DFT results

When Cs2PbBr4 [I4/mmm] is calculated with DFT (r2SCAN), the volumetric mass density is 4.14 g cm⁻³.

When the (221) surface of SrPd3 [Pm-3m] is calculated with DFT (PBE), the E_vac − E_F is 3.61 eV.

When CsTlF2 [P21/m] is calculated with DFT (r2SCAN), the volumetric mass density is 6.25 g cm⁻³, the ΔE vs. competing phases is 30 meV per atom and the cohesive energy (E_coh) is 3.47 eV per atom.

We ran r2SCAN+rVV10 on the (103) surface of Ce2BiN2 [I4/mmm] and found that its E_vac − E_F is 3.28 eV.